Q: What does PBEsol, from the optical spectrum give for rhombohedral Sr3Au2 (space group R-3) (wavelength: 633, thickness: 10)?
A: The ħω_p (Drude) is 2.26 eV.

Q: What does r2SCAN+rVV10, from the optical spectrum give for tetragonal Na3Bi4Sb (space group P4/mmm)?
A: The ħω_p (Drude) is 7.71 eV.

Q: What does r2SCAN+rVV10, from the optical spectrum give for tetragonal Li2InSn (space group P4/mmm)?
A: The ħω_p (Drude) is 8.25 eV.

Q: What does r2SCAN, from the optical spectrum give for tetragonal NaCa2MgPd2Cd4 (space group P4/mbm)?
A: The ħω_p (Drude) is 4.51 eV.

Task: estimate the r2SCAN, from the optical spectrum result for cubic Li2NiSi (space group F-43m).
Answer: ħω_p (Drude) 7.05 eV

Task: estimate the r2SCAN, from the optical spectrum result for MgBC (space group P-6m2).
Answer: ħω_p (Drude) 8.34 eV

Task: estimate the r2SCAN, from the optical spectrum result for YCoSi2 (space group Cmcm).
Answer: ħω_p (Drude) 4.70 eV

Q: What does r2SCAN, from the optical spectrum give for Pd3In (space group Pm-3m)?
A: The ħω_p (Drude) is 5.42 eV.

Task: estimate the r2SCAN, from the optical spectrum result for hexagonal SrPtCd (space group P-62m) (wavelength: 633, thickness: 10).
Answer: ħω_p (Drude) 4.08 eV

Task: estimate the r2SCAN, from the optical spectrum result for tetragonal BaGa2Al2 (space group I4/mmm).
Answer: ħω_p (Drude) 3.80 eV

Q: What does PBEsol, from the optical spectrum give for orthorhombic Mg3Pd3GeSb2 (space group Imm2) (wavelength: 633, thickness: 10)?
A: The ħω_p (Drude) is 5.52 eV.

Task: estimate the r2SCAN, from the optical spectrum result for LiRuGa2 (space group Fm-3m).
Answer: ħω_p (Drude) 6.72 eV

Q: What does r2SCAN+rVV10, from the optical spectrum give for Cu3Te2Se (space group Pmmn)?
A: The ħω_p (Drude) is 3.88 eV.

Q: What does r2SCAN+rVV10, from the optical spectrum give for orthorhombic Ca2GaN (space group Cmcm)?
A: The ħω_p (Drude) is 2.67 eV.

Q: What does r2SCAN, from the optical spectrum give for monoclinic ScZr3S6 (space group C2/m)?
A: The ħω_p (Drude) is 3.91 eV.

Q: What does r2SCAN, from the optical spectrum give for Ba3Bi4I2 (space group I4/mmm)?
A: The ħω_p (Drude) is 4.80 eV.